- NiZr3N in Cmcm, No. 63: PET-OMat-S (machine-learned potential) average volume per atom 16.3 Å^3/atom
- PTaO4 in Cm, No. 8: HSE06 hybrid DFT average volume per atom 13.5 Å^3/atom
- PbO2 in C2/m, No. 12, +3% [010] uniaxial strain, lateral dimensions fixed: HSE06 hybrid DFT (remark: doubtful) calculated minimum direct energy gap 0.842 eV
- low-temperature orthorhombic NaCN in Pmmn, No. 59: GGA-PBEsol average volume per atom 15.7 Å^3/atom
- W3Hf2Ta in P4/mmm, No. 123: HSE06 hybrid DFT heat of formation 0.21 eV/atom
- Ga2Li2Se3Te in C2, No. 5: r²SCAN0 calculated band gap 3.85 eV
- Hg2Cd2MgS5 in Imm2, No. 44: GGA-PBEsol aggregate shear-wave velocity VS 1.754 km/s, elastic Debye temperature θD 202.7 K
- SnIrS in P21/c, No. 14: SOGGA11 (remark: doubtful: it includes the strain energy of another functional's geometry) heat of formation -0.50 eV/atom